At the PBE level, GaAlO3 in R-3, #148 (+1.6% biaxial strain parallel to (0001)) shows a lowest zone-center optical phonon frequency (negative if imaginary) of 162.7 1/cm. At the r2SCAN level, AuAlGa in F-43m shows a lowest zone-center optical phonon frequency (negative if imaginary) of 158.8 1/cm. At the PBE level, Ba2SnTiO6 in P4/mmm, #123 (+3% biaxial strain parallel to (001)) shows a lowest zone-center optical phonon frequency (negative if imaginary) of -288.0 1/cm. According to PET-OMAD-S (machine-learned potential), TiSiC2 in R3m has a lowest zone-center optical phonon frequency (negative if imaginary) of 158.0 1/cm. At the LDA level, alpha-Ta2C in P-3m1 (-1.5% biaxial strain in the (0001) plane) shows a lowest zone-center optical phonon frequency (negative if imaginary) of 134.0 1/cm. At the PET-OMAD-S (machine-learned potential) level, TiHf2Si6 in C222 shows a lowest zone-center optical phonon frequency (negative if imaginary) of 89.44 1/cm. According to LDA, ordered Sc0.5Al0.5N in P-6m2, #187 (in the unit cell of InAlN2) has a lowest zone-center optical phonon frequency (negative if imaginary) of -291.5 1/cm and an orientationally averaged electronic relative permittivity ε_r,∞ of 6.338. According to GFN1-xTB (tight binding), AlB5P6 in Amm2, #38 has a lowest zone-center optical phonon frequency (negative if imaginary) of -279.9 1/cm.